amorphous InGaZnO4 of low density (5.24 g/cm³), H atom (neighbours In at 1.86 Å (which has 5 O), In at 2.09 Å (4 O); nearest O at 2.53 and 2.59 Å) at interstitial H (charge -1; as H on metal; nearest metals In at 1.9 Å, In at 2.1 Å, Ga at 3.1 Å, Ga at 3.1 Å and Zn at 3.4 Å) | LAK on r2SCAN geometries (remark: such values missed their lab check, which had only other elements; a learned potential made the glass; usually not the lowest form at this charge) | quadrupole coupling C_Q of ²H 0.034 MHz | field-gradient asymmetry η 0.88
amorphous In-Ga-Zn oxide (In:Ga:Zn = 3:1:2), H atom (of a hydroxyl; nearest O at 0.973 and 2.39 Å; its O has Zn at 1.99 Å (which has 4 O), In at 2.16 Å (6 O), Ga at 2.30 Å (5 O)) at interstitial H (charge +1; as a hydroxyl; nearest metals Zn at 2.5 Å, In at 2.7 Å, Ga at 2.8 Å, Ga at 3.0 Å and In at 3.1 Å) | LAK on r2SCAN geometries (remark: such values missed their lab check, which had only other elements; a learned potential made the glass; the structure isn't a minimum in HSE06) | quadrupole coupling C_Q of ²H 0.277 MHz | field-gradient asymmetry η 0.03